DFT results

the amorphous-SiO2/mostly crystalline HfO2 interface with an oxide layer of Mg and Po in a 50:50 ratio at a dose of 10.9×10¹⁴ cations per cm² was studied in DFT-r2SCAN (remark: a learned potential made the glass; this method failed its lab check), where its increase in stack thickness equals 3.429 Å and its excess energy per cation over the crystalline oxide equals -0.070 eV.

Within DFT-r2SCAN, amorphous SiO2/largely crystalline HfO2 with an oxide layer of Cs (remark: a learned potential made the glass) is found to have an increase in stack thickness of 3.969 Å and an excess energy per cation over the crystalline oxide of -1.587 eV.

amorphous SiO2/largely crystalline HfO2 with an oxide layer of 75% P and 25% Nb was studied in DFT-r2SCAN (remark: a learned potential made the glass), where its increase in stack thickness equals 3.743 Å and its excess energy per cation over the crystalline oxide equals -0.552 eV.

amorphous SiO2/largely crystalline HfO2 with an oxide layer of 75% P and 25% Ta was studied in DFT-r2SCAN (remark: a learned potential made the glass), where its increase in stack thickness equals 3.767 Å and its excess energy per cation over the crystalline oxide equals -0.506 eV.

Within DFT-r2SCAN, amorphous SiO2/largely crystalline HfO2 with an oxide layer of 50% Ca and 50% Po (remark: a learned potential made the glass) is found to have an increase in stack thickness of 2.600 Å and an excess energy per cation over the crystalline oxide of -0.422 eV.

SiO2(amorphous)/HfO2(largely crystalline) with a layer of 50% Po–50% Zr mixed oxide was studied in DFT-r2SCAN (remark: a learned potential made the glass), where its increase in stack thickness equals 2.879 Å and its excess energy per cation over the crystalline oxide equals 0.107 eV.

amorphous SiO2/largely crystalline HfO2 with an oxide layer of 50% Al and 50% Po was studied in DFT-r2SCAN (remark: a learned potential made the glass), where its increase in stack thickness equals 2.577 Å and its excess energy per cation over the crystalline oxide equals 0.135 eV.

Within DFT-r2SCAN, SiO2(amorphous)/HfO2(largely crystalline) with a layer of 75% Po–25% Ta mixed oxide (remark: a learned potential made the glass) is found to have an increase in stack thickness of 3.181 Å and an excess energy per cation over the crystalline oxide of -0.016 eV.